First-principles data

At the r2SCAN's bands fitted to HSE06's (with spin-orbit coupling) level, Nb2SiTe4 in P-1 shows a band gap used in the calculation (HSE06 with spin-orbit coupling) of 0.36 eV.

According to r2SCAN's bands fitted to HSE06's (with spin-orbit coupling), Sc₂WO₆ in P4₂/mnm has a band gap used in the calculation (HSE06 with spin-orbit coupling) of 3.91 eV.

At the r2SCAN's bands fitted to HSE06's (with spin-orbit coupling) level, AgHgSI in P212121 shows a band gap used in the calculation (HSE06 with spin-orbit coupling) of 2.42 eV.

At the r2SCAN's bands fitted to HSE06's (with spin-orbit coupling) level, Zn₂SiS₄ in I4̄ (temperature: 600, bands: hse06, carriers: holes, doping: 19) shows a band gap used in the calculation (HSE06 with spin-orbit coupling) of 3.86 eV.

According to r2SCAN's bands fitted to HSE06's (with spin-orbit coupling), Cd4BeIn2Te8 in I-4m2 (temperature: 300, bands: hse06, carriers: electrons, doping: 19) has a band gap used in the calculation (HSE06 with spin-orbit coupling) of 1.25 eV.

At the r2SCAN's bands fitted to HSE06's (with spin-orbit coupling) level, YCuS₂ in Pnma shows a band gap used in the calculation (HSE06 with spin-orbit coupling) of 2.66 eV.

At the r2SCAN's bands fitted to HSE06's (with spin-orbit coupling) level, IrTe6I3 in R-3c (temperature: 600, bands: hse06, carriers: holes, doping: 19) shows a band gap used in the calculation (HSE06 with spin-orbit coupling) of 1.05 eV.

According to r2SCAN's bands fitted to HSE06's (with spin-orbit coupling), GeSiO₃ in R3̄ has a band gap used in the calculation (HSE06 with spin-orbit coupling) of 2.27 eV.

According to r2SCAN's bands fitted to HSE06's (with spin-orbit coupling), Bi₂CdO₂Se₂ in P4̄m2 (temperature: 900, bands: hse06, carriers: electrons, doping: 19) has a band gap used in the calculation (HSE06 with spin-orbit coupling) of 1.41 eV.

At the r2SCAN's bands fitted to HSE06's (with spin-orbit coupling) level, BiZnO₃ in R3 shows a band gap used in the calculation (HSE06 with spin-orbit coupling) of 1.46 eV.

According to r2SCAN's bands fitted to HSE06's (with spin-orbit coupling), ZnInAsTe in R3m has a band gap used in the calculation (HSE06 with spin-orbit coupling) of 0.74 eV.

According to r2SCAN's bands fitted to HSE06's (with spin-orbit coupling), pyrite-type CdSe2 in Pa-3 has a band gap used in the calculation (HSE06 with spin-orbit coupling) of 1.46 eV.

At the r2SCAN's bands fitted to HSE06's (with spin-orbit coupling) level, InGeSe₃ in R3̄ (temperature: 600, bands: hse06, carriers: electrons, doping: 19) shows a band gap used in the calculation (HSE06 with spin-orbit coupling) of 1.41 eV.

At the r2SCAN's bands fitted to HSE06's (with spin-orbit coupling) level, Na₅SiAs₃ in P2₁/c shows a band gap used in the calculation (HSE06 with spin-orbit coupling) of 1.56 eV.

According to r2SCAN's bands fitted to HSE06's (with spin-orbit coupling), Th2N2S in P-3m1 has a band gap used in the calculation (HSE06 with spin-orbit coupling) of 2.32 eV.

At the r2SCAN's bands fitted to HSE06's (with spin-orbit coupling) level, Bi₂Te₂Se in R3̄m (temperature: 600, bands: hse06, carriers: holes, doping: 19) shows a band gap used in the calculation (HSE06 with spin-orbit coupling) of 0.36 eV.